TaPt3Ni (C2/c), (001) surface, 6.7 Å film
functional: HSE12s
remark: doubtful: it includes the strain energy of another functional's geometry
γ_surf: 2.1 J/m²

Ba3Rh(110) (Cmcm), 12.2 Å thin film
functional: SOGGA
remark: doubtful: it includes the strain energy of another functional's geometry
γ_surf: 0.6 J/m²

Zn3SSeTe(100) (Imm2), 10.1 Å thin film
functional: DFT (r2SCAN)
γ_surf: 0.4 J/m²

Ni2AgIn(10-10) (P-3m1), 5.8 Å thin film
functional: r²SCAN+rVV10
remark: doubtful: it includes the strain energy of another functional's geometry
γ_surf: 1.6 J/m²

Y5Bi4Se (I4/m), (110) surface, 13.7 Å film
functional: DFT (r2SCAN)
γ_surf: 0.8 J/m²

zinc carbodiimide(110) (I-42d), 9.3 Å thin film
functional: hybrid DFT (HSE06)
γ_surf: 0.3 J/m²

PtNi2B(010) (Cmcm), 8.3 Å thin film
functional: PET-OMat-S (machine-learned potential)
γ_surf: 1.8 J/m²

MgTaIrZn(110) (F-43m), 8.9 Å thin film
functional: r²SCAN+SOC
γ_surf: 1.9 J/m²

NbPd2Al3 (P4/mmm), (101) surface, 11.3 Å film
functional: DFT (PBEsol)
γ_surf: 2.0 J/m²

Rb3TaSe2Po2(110) (Fmm2), 21.2 Å thin film
functional: hybrid DFT (HSE06)
γ_surf: 0.1 J/m²

orthorhombic potassium cyanide(001) (Pmmn), 15.8 Å thin film
functional: PBEsol+D3(BJ)
remark: doubtful: it includes the strain energy of another functional's geometry
γ_surf: 0.4 J/m²

AlBN2(010) (Pc), 16.9 Å thin film
functional: DFT (r2SCAN)
γ_surf: 2.4 J/m²